Task: estimate the r²SCAN result for the (010) surface of Cu2Pd2Sn (C2/m, No. 12) (thickness t = 8.0 Å).
Answer: work function φ 4.7 eV